First-principles data

Task: estimate the Boltzmann equation in the hybrid HSE06 result for K₂Ca₂Si₂O₇ (space group P3̄1m).
Answer: relative coherence contribution to the lattice thermal conductivity at 300 K (BTE, HSE06) 16.00 %, κ_L,max/κ_L,min at 300 K (HSE06, BTE) 1.41, HSE06 lattice thermal conductivity along the least conductive direction at 300 K 2.48 W/(m K), phonon ⟨Γ/ω⟩ at 300 K (HSE06, BTE) 4.20 % and average lattice thermal conductivity at 300 K from the Boltzmann transport equation (HSE06) 2.81 W/(m K)

Task: estimate the Boltzmann equation in the hybrid HSE06 result for Mg₃NiO₄ (space group Pm3̄m).
Answer: relative coherence contribution to the lattice thermal conductivity at 300 K (BTE, HSE06) 1.71 % and phonon ⟨Γ/ω⟩ at 300 K (HSE06, BTE) 0.94 %

Task: estimate the Boltzmann equation in the hybrid HSE06 result for TlZnGaO₄ (space group R3m).
Answer: relative coherence contribution to the lattice thermal conductivity at 300 K (BTE, HSE06) 2.00 %, κ_L,max/κ_L,min at 300 K (HSE06, BTE) 1.32, smallest principal value of the HSE06 BTE lattice thermal conductivity tensor at 300 K 11.61 W/(m K), phonon ⟨Γ/ω⟩ at 300 K (HSE06, BTE) 2.10 %, average lattice thermal conductivity at 300 K from the Boltzmann transport equation (HSE06) 14.07 W/(m K) and orientation-averaged phonon thermal conductivity at 300 K for a crystallite size of 20 nm, calculated with the HSE06 hybrid functional 4.04 W/(m K)

Q: What does Boltzmann equation in the hybrid HSE06 give for CaAu2O4 (space group I41/amd)?
A: The relative coherence contribution to the lattice thermal conductivity at 300 K (BTE, HSE06) is 4.47 %, the κ_L,max/κ_L,min at 300 K (HSE06, BTE) is 13.15, the smallest principal value of the HSE06 BTE lattice thermal conductivity tensor at 300 K is 1.11 W/(m K), the mean relative phonon linewidth at 300 K (HSE06) is 1.6 % and the orientation-averaged phonon thermal conductivity at 300 K calculated with the HSE06 hybrid functional is 10.07 W/(m K).

Q: What does Boltzmann equation in the hybrid HSE06 give for CuCd2InS4 (space group I-42m)?
A: The relative coherence contribution to the lattice thermal conductivity at 300 K (BTE, HSE06) is 1.82 %, the κ_L,max/κ_L,min at 300 K (HSE06, BTE) is 1.10, the smallest principal value of the HSE06 BTE lattice thermal conductivity tensor at 300 K is 7.68 W/(m K), the phonon ⟨Γ/ω⟩ at 300 K (HSE06, BTE) is 2.16 % and the orientation-averaged phonon thermal conductivity at 300 K calculated with the HSE06 hybrid functional is 7.9 W/(m K).

Q: What does Boltzmann equation in the hybrid HSE06 give for In₂GaP₃ (space group I4̄m2)?
A: The relative coherence contribution to the lattice thermal conductivity at 300 K (BTE, HSE06) is 0.13 %, the κ_L,max/κ_L,min at 300 K (HSE06, BTE) is 1.40, the smallest principal value of the HSE06 BTE lattice thermal conductivity tensor at 300 K is 37.18 W/(m K), the phonon ⟨Γ/ω⟩ at 300 K (HSE06, BTE) is 0.27 % and the orientation-averaged phonon thermal conductivity at 300 K calculated with the HSE06 hybrid functional is 47.1 W/(m K).

Task: estimate the Boltzmann equation in the hybrid HSE06 result for Li₂Si₂O₅ (space group Ccc2).
Answer: relative coherence contribution to the lattice thermal conductivity at 300 K (BTE, HSE06) 7.19 %, κ_L,max/κ_L,min at 300 K (HSE06, BTE) 1.59, HSE06 lattice thermal conductivity along the least conductive direction at 300 K 6.44 W/(m K), phonon ⟨Γ/ω⟩ at 300 K (HSE06, BTE) 1.64 % and average lattice thermal conductivity at 300 K from the Boltzmann transport equation (HSE06) 8.23 W/(m K)

Q: What does Boltzmann equation in the hybrid HSE06 give for Ti₃GeO₈ (space group C222)?
A: The relative coherence contribution to the lattice thermal conductivity at 300 K (BTE, HSE06) is 6.69 %, the ratio of the largest to the smallest principal lattice thermal conductivity at 300 K calculated with the HSE06 hybrid functional is 1.4, the HSE06 lattice thermal conductivity along the least conductive direction at 300 K is 9.39 W/(m K), the mean relative phonon linewidth at 300 K (HSE06) is 2.5 % and the average lattice thermal conductivity at 300 K from the Boltzmann transport equation (HSE06) is 11.89 W/(m K).